## bare monoclinic ZrO2(-111), top Zr atom (originally bonded to 6 O) carrying 4 OCH3 (the surface has 4 H on its O atoms), 1.33 nm² cell
r2SCAN+rVV10 results
remark: a state may be metastable
Δz(Zr), outward positive: 0.34 angstrom
number of unbroken bonds between the Zr atom and the surface: 4